First-principles data

monoclinic SrCaY2Au4Zn4 (C2/m) by DFT (PBEsol) → polycrystalline longitudinal sound velocity 3.359 km s⁻¹, transverse acoustic velocity vT in polycrystalline form 1.641 km s⁻¹, Debye temperature (elastic) 197.1 K
orthorhombic MgGeAsP (I2_12_12_1) by DFT (PBEsol) → polycrystalline longitudinal sound velocity 5.214 km s⁻¹, transverse acoustic velocity vT in polycrystalline form 2.748 km s⁻¹, Debye temperature (elastic) 320.7 K